First-principles data

Q: What does one-shot HSE06 on r2SCAN+rVV10 orbitals and geometries give for a slab model of the tetragonal Hf0.5Zr0.5O2 (001) surface (P42/nmc, free-standing, 6 cation layers) (clean film at a biaxial strain of +1.5%, Hf planes alternating with Zr planes, indexed to a 3.6 × 3.6 × 5.2 Å bulk cell) (remark: this method missed its lab check; it may have no barrier to the lower form; only metastable; the k-mesh can miss a band edge)?
A: The ionisation energy (from the bulk band edge, mean of both faces) is 8.65 eV.

Task: estimate the r2SCAN+rVV10 result for a freestanding (-111)-oriented monoclinic ZrO2 (P21/c) thin film with a thickness of 6 cation layers (clean surfaces, 1 Ca substituting for Zr and 1 O vacancy per 44 Å² cell, dopants in the subsurface (second) cation layer) (remark: not checked against measurements; includes a move of the O vacancy to the surface; the k-mesh can miss a band edge).
Answer: ionisation energy (face near the dopants) 6.17 eV, ionisation energy (far face) 6.84 eV, electron affinity (face near the dopants) 2.36 eV, electron affinity (far face) 3.03 eV and calculated band gap (counting any surface states) 3.81 eV

Q: What does one-shot HSE06 on r2SCAN+rVV10 orbitals and geometries give for a freestanding (-111)-oriented monoclinic Hf0.5Zr0.5O2 (P21/c) thin film with a thickness of 6 cation layers (Hf and Zr in alternate planes, bare, doped with 1 Be for Hf and 1 O vacancy per 44 Å² cell, dopants in the middle layers) (remark: not checked against measurements; the k-mesh can miss a band edge)?
A: The ionisation energy (face with the higher vacuum level) is 7.57 eV, the ionisation energy (face with the lower vacuum level) is 7.24 eV, the electron affinity (face with the higher vacuum level) is 2.91 eV, the electron affinity (face with the lower vacuum level) is 2.57 eV and the calculated band gap (counting any surface states) is 4.67 eV.

Task: estimate the one-shot HSE06 on r2SCAN+rVV10 orbitals and geometries result for a freestanding (111)-oriented monoclinic Hf0.5Zr0.5O2 (P21/c) thin film with a thickness of 6 cation layers (Hf and Zr in alternate planes, bare, doped with 1 Si for Hf per 49 Å² cell, dopants in the middle layers) (remark: not checked against measurements; the k-mesh can miss a band edge).
Answer: ionisation energy (face with the higher vacuum level) 7.90 eV, ionisation energy (face with the lower vacuum level) 7.46 eV, electron affinity (face with the higher vacuum level) 2.76 eV, electron affinity (face with the lower vacuum level) 2.31 eV and calculated band gap (counting any surface states) 5.14 eV

Q: What does r2SCAN+rVV10 give for a freestanding (-111)-oriented monoclinic Hf0.5Zr0.5O2 (P21/c) thin film with a thickness of 6 cation layers (Hf and Zr in alternate planes, bare, doped with 2 Nd for Hf and 1 O vacancy per 44 Å² cell, dopants in the middle layers) (remark: not checked against measurements; the k-mesh can miss a band edge; 4f levels left out)?
A: The ionisation energy (face with the higher vacuum level) is 6.80 eV, the ionisation energy (face with the lower vacuum level) is 6.43 eV, the electron affinity (face with the higher vacuum level) is 3.31 eV, the electron affinity (face with the lower vacuum level) is 2.93 eV and the calculated band gap (counting any surface states) is 3.50 eV.

Task: estimate the r2SCAN+rVV10 result for a freestanding (100)-oriented rutile TiO2 (P42/mnm) film 6 cation layers thick (2×2 cell with per-face substitution 1 × (3 O ⟶ 2 N), 54 Å² cell area) (remark: not checked against measurements; the k-mesh can miss a band edge).
Answer: ionisation energy (face with the higher vacuum level) 7.31 eV, ionisation energy (face with the lower vacuum level) 7.26 eV, electron affinity (face with the higher vacuum level) 5.11 eV, electron affinity (face with the lower vacuum level) 5.07 eV and calculated band gap (counting any surface states) 2.19 eV

Task: estimate the r2SCAN+rVV10 result for a free-standing (111) slab of polar orthorhombic (Pca21) ZrO2 with 6 cation layers (polar axis c, with 1 × (OH⁻ added on the positive face and H⁺ added on the negative face), doped with 2 N for O and 1 O vacancy per 46 Å² cell, dopants in the outermost cation layer at the polarization's positive face) (remark: not checked against measurements; includes a lasting rearrangement of the host; sensitive to the arrangement of H; the k-mesh can miss a band edge).
Answer: ionisation energy (polarization's positive face) 6.02 eV, ionisation energy (polarization's negative face) 5.81 eV, electron affinity (polarization's positive face) 2.26 eV, electron affinity (polarization's negative face) 2.06 eV and calculated band gap (counting any surface states) 3.76 eV

Q: What does one-shot HSE06 on r2SCAN+rVV10 orbitals and geometries give for a free-standing (001) slab of polar orthorhombic (Pca21) ZrO2 with 6 cation layers (Ce-doped in the outermost cation plane of the positive polar face, 1 Zr replaced per 1×2 cell of 53 Å², 2 OH⁻ per cell added to that face and 2 H⁺ to the negative face, polar axis c) (remark: not checked against measurements; sensitive to the arrangement of H; the k-mesh can miss a band edge)?
A: The ionisation energy (polarization's positive face) is 7.52 eV, the ionisation energy (polarization's negative face) is 6.60 eV, the electron affinity (polarization's positive face) is 2.90 eV, the electron affinity (polarization's negative face) is 1.98 eV and the calculated band gap (counting any surface states) is 4.62 eV.